Simulation summary

Formula, Symmetry, System, Theory, Remark, Result
MgO, Fm-3m, "B on Mg's site next to B on Mg's site, charge +2, Ci symmetry, local vibrational mode: the highest of 8, shared by the defect's B and B", r2SCAN meta-GGA, -, fraction of the mode's kinetic energy on one of the two B atoms of the defect 0.42; fraction of the mode's kinetic energy on the other of the two defect B atoms 0.30; proportion of the vibrational mode's kinetic energy carried by an O neighbour 1.38 Å away from the B of the defect (greater share of 2 such neighbours) 0.12; proportion of the vibrational mode's kinetic energy carried by an O neighbour 1.38 Å away from the B of the defect (lesser share of 2 such neighbours) 0.09; fraction of the mode's kinetic energy on one O atom 1.41 Å from the defect B atom 0.02; vibration angle from a ⟨110⟩ direction for one of the two defect B atoms 16 degrees
zinc-blende indium phosphide, "F4̄3m, no. 216", "Mg_In–P_In center, charge -1, C1 symmetry, local vibrational mode: the 6th highest of 14 found about its light atoms, mostly of atoms other than the defect's P and Mg, in a phonon gap", r2SCAN meta-GGA, further local modes may be missing, mode KE fraction on one P (2.56 Å from defect Mg) 0.03
C (carbon), "Fd3̄m, no. 227", "Ge_C–Cᵢ center, charge -2, Cs symmetry, local vibrational mode: the 5th highest of 5 found about its light atoms, mostly of atoms other than the defect's C", r2SCAN meta-GGA, "the defect has a further local mode, which wasn't calculated", "fraction of the mode's kinetic energy on one C atom 1.38 Å from the defect C atom 0.16; modal KE fraction (nearby C, maximum of 5 values) 0.16; fraction of the mode's kinetic energy on a nearby C atom (2nd largest contribution among 5 such atoms) 0.14; fraction of the mode's kinetic energy on one C atom 1.33 Å from the defect C atom 0.09; fraction of the mode's kinetic energy on one C atom 1.37 Å from the defect C atom 0.07; modal KE fraction (nearby C, 3rd highest value of 5) 0.05"
zinc-blende AlAs, F-43m, "interstitial H next to interstitial H, charge 0, nearly D2d symmetry, local vibrational mode: the 3rd highest of 3, mainly a rattling of the whole H2 molecule", r2SCAN meta-GGA, -, fraction of the mode's kinetic energy on one of the two H atoms of the defect 0.48; fraction of the mode's kinetic energy on the other of the two defect H atoms 0.48; vibration angle from a ⟨100⟩ direction for one of the two defect H atoms 2 degrees
zinc-blende gallium arsenide, -, "Be_Ga–O_As center, charge 0, C3v symmetry, local vibrational mode: the 2nd highest of 3, 2-fold degenerate", r2SCAN meta-GGA, -, "fractional contribution of the defect's oxygen atom to the kinetic energy of the mode 0.92; squared amplitude of the normalized mass-weighted eigenvector on a Ga atom 2.02 Å from the defect O, largest of 3 such values 0.02; squared amplitude of the normalized mass-weighted eigenvector on a Ga atom 2.02 Å from the defect O, 2nd largest of 3 such values 0.02; kinetic energy fraction of the mode localised on the 3rd largest contributor of the 3 Ga neighbours at 2.02 Å from the defect O 0.02"
HfZrO4, Pc, "Mg on Hf's site next to N on O's site, polar orthorhombic phase, Hf and Zr in alternate (001) planes, charge +2, at a 3-fold site of O, C1 symmetry, local vibrational mode: the 2nd highest of 2, an asymmetric O-N-O stretch", r2SCAN meta-GGA, -, fractional contribution of the defect's nitrogen atom to the kinetic energy of the mode 0.59; fraction of the mode's kinetic energy on one O atom 1.37 Å from the defect N atom 0.21; fraction of the mode's kinetic energy on one O atom 1.35 Å from the defect N atom 0.14
4H-silicon carbide, -, "C_Si–Sc_Si center, 4H polytype, charge -1, C1 symmetry, local vibrational mode: the highest of 5, mostly of atoms other than the defect's C, in a phonon gap", r2SCAN meta-GGA, -, fraction of the mode's kinetic energy on one C atom 1.65 Å from the defect C atom 0.37; fraction of the mode's kinetic energy on one C atom 1.71 Å from the defect C atom 0.16; fractional contribution of the defect's carbon atom to the kinetic energy of the mode 0.05
CaF₂ (calcium fluoride), "Fm3̄m, no. 225", "Hᵢ–Hᵢ center, charge 0, D3d symmetry, local vibrational mode: the 3rd highest of 3, mainly a rattling of the whole H2 molecule", r2SCAN meta-GGA, -, fraction of the mode's kinetic energy on one of the two H atoms of the defect 0.46; fraction of the mode's kinetic energy on the other of the two defect H atoms 0.46; vibration angle from a ⟨111⟩ direction for one of the two defect H atoms 3 degrees
wurtzite gallium nitride, "P6₃mc, no. 186", "B_Ga–Fᵢ center, charge -1, C3v symmetry, local vibrational mode: the 3rd highest of 7, mostly of atoms other than the defect's F and B, 2-fold degenerate", r2SCAN meta-GGA, -, "fraction of the mode's kinetic energy on one N atom 2.16 Å from the defect F atom 0.50; modal KE fraction (nearby N, maximum of 3 values) 0.15; fraction of the mode's kinetic energy on a nearby N atom (2nd largest contribution among 3 such atoms) 0.12; modal KE fraction (nearby N, 3rd highest value of 3) 0.10"
B4 zinc oxide, -, "S_O–V_O center, charge 0, Cs symmetry, local vibrational mode: the 3rd highest of 3, in a phonon gap", r2SCAN meta-GGA, -, fractional contribution of the defect's sulfur atom to the kinetic energy of the mode 0.67; mode KE fraction on one Zn (2.26 Å from defect S) 0.07; mode KE fraction on one Zn (2.25 Å from defect S) 0.07; mode KE fraction on one Zn (2.24 Å from defect S) 0.06; polar angle θ of the displacement relative to c (defect S) 40 degrees
polar orthorhombic hafnium oxide, "Pca2₁, no. 29", "Ta_Hf–Hᵢ center, charge -2, C1 symmetry, local vibrational mode: the 3rd highest of 3", r2SCAN meta-GGA, -, fractional contribution of the defect's hydrogen atom to the kinetic energy of the mode 0.87; fraction of the mode's kinetic energy on one O atom 2.20 Å from the defect H atom 0.04
hexagonal La2O3, P-3m1, "interstitial H next to interstitial O, charge -1, at a 6-fold site of O, C2h symmetry, local vibrational mode: the 2nd highest of 5, an asymmetric O-H-O stretch", r2SCAN meta-GGA, the structure may be metastable in r2SCAN, fractional contribution of the defect's hydrogen atom to the kinetic energy of the mode 0.96; polar angle θ of the displacement relative to c (defect H) 29 degrees
wurtzite aluminum nitride, -, "B_Al–Nᵢ center, charge +3, Cs symmetry, local vibrational mode: the 3rd highest of 5, shared by the defect's N and B", r2SCAN meta-GGA, the structure may be metastable in r2SCAN, fractional contribution of the defect's nitrogen atom to the kinetic energy of the mode 0.53; fraction of the mode's kinetic energy on one N atom 1.30 Å from the defect N atom 0.19; fractional contribution of the defect's boron atom to the kinetic energy of the mode 0.15; fraction of the mode's kinetic energy on one N atom 1.35 Å from the defect N atom 0.09; polar angle θ of the displacement relative to c (defect N) 57 degrees
quartz-type germanium dioxide, -, "Al_Ge–Si_Ge center, charge -1, C1 symmetry, local vibrational mode: the 5th highest of 11, in a phonon gap", r2SCAN meta-GGA, -, fractional contribution of the defect's silicon atom to the kinetic energy of the mode 0.36; fraction of the mode's kinetic energy on an O atom 1.64 Å from the defect's Si (largest fraction among 3 such atoms) 0.23; mode kinetic energy fraction on O at 1.64 Å from the defect Si atom (2nd highest value among 3 such neighbors) 0.10; fractional contribution to the mode's kinetic energy from the 3rd largest contributor of 3 oxygen atoms 1.64 Å from the defect's silicon 0.09; mode KE fraction on one nearby Ge 0.08; fraction of the mode's kinetic energy on one O atom 1.59 Å from the defect Si atom 0.02
zircon-type hafnium silicate, -, "B_Si–P_Si center, charge 0, Cs symmetry, local vibrational mode: the 2nd highest of 6, mostly of atoms other than the defect's P and B, in a phonon gap", r2SCAN meta-GGA, -, fraction of the mode's kinetic energy on an O atom 1.51 Å from the defect's B (largest fraction among 4 such atoms) 0.24; mode kinetic energy fraction on O at 1.51 Å from the defect B atom (2nd highest value among 4 such neighbors) 0.24; fractional contribution to the mode's kinetic energy from the 3rd largest contributor of 4 oxygen atoms 1.51 Å from the defect's boron 0.24; fraction of the mode's kinetic energy on one O atom 1.51 Å from the defect B (4th largest among 4 such O atoms) 0.22
zinc-blende cadmium telluride, -, "P_Te–P_Te center, charge +1, C2v symmetry, local vibrational mode: the 4th highest of 5, shared by the defect's P and P", r2SCAN meta-GGA, -, fraction of the mode's kinetic energy on the other of the two defect P atoms 0.41; fraction of the mode's kinetic energy on one of the two P atoms of the defect 0.39; mode KE fraction on one Cd (2.67 Å from defect P) 0.14; angular deviation from ⟨100⟩ of the motion of the other atom of the defect's phosphorus pair 7 degrees
zinc-blende Si₀.₅Ge₀.₅, -, "B_Ge–Oᵢ center, an ordered alloy, charge -1, Cs symmetry, local vibrational mode: the 11th highest of 11, in a phonon gap", r2SCAN meta-GGA, -, mode KE fraction on one Si (2.11 Å from defect B) 0.04
2H-tungsten diselenide, -, "Cl_Se–Hᵢ center, 2H polytype, at the measured lattice, charge -1, Cs symmetry, local vibrational mode: the 2nd highest of 3", r2SCAN meta-GGA, -, fractional contribution of the defect's hydrogen atom to the kinetic energy of the mode 0.99; polar angle θ of the displacement relative to c (defect H) 10 degrees
zinc-blende gallium phosphide, "F4̄3m, no. 216", "S_P–Hᵢ center, charge 0, C3v symmetry, local vibrational mode: the 2nd highest of 3 found about its light atoms, a bend or wag of H across its bond to Ga, 2-fold degenerate", r2SCAN meta-GGA, -, fractional contribution of the defect's hydrogen atom to the kinetic energy of the mode 0.98
monoclinic zirconia, "P2₁/c, no. 14", "Oᵢ–Oᵢ center, charge +1, at a 3-fold site of O, C1 symmetry, local vibrational mode: the 2nd highest of 2, mainly a stretch of O-O", r2SCAN meta-GGA, -, mode kinetic-energy fraction on the defect's O with the larger nearest O-O separation 0.48; fraction of the mode's kinetic energy on one O atom 1.47 Å from the defect O atom 0.47; fraction of the mode's kinetic energy on one O atom 1.39 Å from the defect O atom 0.03; mode kinetic-energy fraction on the defect's O with the smaller nearest O-O separation 0.03
beta-Ga2O3, C2/m, "C on O's site next to Li on Ga's site, charge +2, at a 6-fold site of Ga, 3-fold site of O and a 4-fold site of O, C1 symmetry, local vibrational mode: the highest of 3, mainly a stretch of O-C", r2SCAN meta-GGA, the structure may be metastable in r2SCAN, fractional contribution of the defect's carbon atom to the kinetic energy of the mode 0.66; fraction of the mode's kinetic energy on one O atom 1.28 Å from the defect C atom 0.29; fraction of the mode's kinetic energy on one O atom 1.30 Å from the defect C atom 0.04
cubic yttrium oxide, "Ia3̄, no. 206", "N_O–Si_Y center, charge +4, C1 symmetry, local vibrational mode: the highest of 6", r2SCAN meta-GGA, -, fractional contribution of the defect's nitrogen atom to the kinetic energy of the mode 0.62; fraction of the mode's kinetic energy on one O atom 1.46 Å from the defect N atom 0.14; fraction of the mode's kinetic energy on one O atom 1.48 Å from the defect N atom 0.10; fractional contribution of the defect's silicon atom to the kinetic energy of the mode 0.10; angle between ⟨110⟩ and the displacement of the defect N atom 7 degrees
zircon (ZrSiO₄), -, "P_Si–P_Si center, charge 0, Cs symmetry, local vibrational mode: the only one", r2SCAN meta-GGA, the structure may be metastable in r2SCAN; may lie within the host's longitudinal optical band, fraction of the mode's kinetic energy on the defect P atom that is closer to its nearest O 0.26; proportion of the vibrational mode's kinetic energy carried by an O neighbour 1.53 Å away from the P of the defect (greater share of 2 such neighbours) 0.13; proportion of the vibrational mode's kinetic energy carried by an O neighbour 1.53 Å away from the P of the defect (lesser share of 2 such neighbours) 0.13; fraction of the mode's kinetic energy on one O atom 1.54 Å from the defect P atom 0.07; fraction of the mode's kinetic energy on one O atom 1.55 Å from the defect P atom 0.06; angle between the c axis and the displacement of the defect P atom with the shorter nearest-O distance 2 degrees